First-principles data

The complex formed by zirconium at the aluminum position and magnesium at the aluminum position in corundum (alumina) (in its lowest form at each charge) was studied in HSEsol (remark: not checked against measurements), where its relaxation volume (charge 0) equals 13.9 Å³, its slope of the formation energy with tensile biaxial strain in the (001) plane (charge 0) equals -393 meV/%, its slope of the formation energy with tensile strain under uniaxial stress along [100] (charge 0, minimum over orientations) equals -149 meV/% and its slope of the formation energy with tensile strain under uniaxial stress along [100] (charge 0, maximum over orientations) equals -128 meV/%.
Within DD-r²SCAN, the complex formed by yttrium at the zirconium position and nitrogen at the oxygen position in m-zirconia (in its lowest form at each charge) (remark: not checked against measurements) is found to have a relaxation volume (charge +4, Fermi level at the valence band top) of 17.2 Å³, a relaxation volume (charge +4, Fermi level at the conduction band bottom) of 18.4 Å³, a slope of the formation energy with tensile biaxial strain in the (001) plane (charge +4, Fermi level at the valence band top) of -126 meV/% and a slope of the formation energy with tensile strain under uniaxial stress along [100] (charge +4, Fermi level at the valence band top) of -36 meV/%.
Within DFT-r2SCAN, the complex formed by calcium at the gallium position and beryllium at the gallium position in hexagonal gallium nitride (in its lowest form at each charge) (remark: not checked against measurements) is found to have a relaxation volume (charge -1, Fermi level at the valence band top) of 3.3 Å³, a relaxation volume (charge -1, Fermi level at the conduction band bottom) of -2.4 Å³, a slope of the formation energy with tensile biaxial strain in the (001) plane (charge -1, Fermi level at the valence band top) of -58 meV/%, a slope of the formation energy with tensile strain under uniaxial stress along [100] (charge -1, Fermi level at the valence band top, minimum over orientations) of -31 meV/% and a slope of the formation energy with tensile strain under uniaxial stress along [100] (charge -1, Fermi level at the valence band top, maximum over orientations) of -12 meV/%.
Within DD-r²SCAN, the complex formed by tin at the silicon position and phosphorus at the silicon position in low quartz (silica) (in its lowest form at each charge) (remark: not checked against measurements) is found to have a relaxation volume (charge 0) of 16.7 Å³.
N on O's site next to S on O's site in beta-Ga2O3 (space group C2/m) (in its lowest form at each charge) was studied in DFT-r2SCAN (remark: not checked against measurements), where its relaxation volume (charge +1, Fermi level at the valence band top) equals 12.5 Å³, its relaxation volume (charge +1, Fermi level at the conduction band bottom) equals 19.7 Å³, its slope of the formation energy with tensile biaxial strain in the (001) plane (charge +1, Fermi level at the valence band top) equals -318 meV/% and its slope of the formation energy with tensile strain under uniaxial stress along [100] (charge +1, Fermi level at the valence band top) equals -108 meV/%.
Al on Hf's site next to W on Hf's site in monoclinic HfO2 (space group P21/c) (in its lowest form at each charge) was studied in DFT-HSE06 (remark: not checked against measurements), where its relaxation volume (charge +1, Fermi level at the valence band top) equals -9.5 Å³, its relaxation volume (charge +1, Fermi level at the conduction band bottom) equals -9.4 Å³, its slope of the formation energy with tensile biaxial strain in the (001) plane (charge +1, Fermi level at the valence band top) equals 303 meV/% and its slope of the formation energy with tensile strain under uniaxial stress along [100] (charge +1, Fermi level at the valence band top) equals 107 meV/%.